compound & symmetry & functional & energy of nitrogen adsorption with the revised Perdew–Burke–Ernzerhof (RPBE) functional [eV] \\
\hline
Co$_{2}$ZnGe (110) surface & Fm$\bar{3}$m, no. 225 & RPBE & 0.13 \\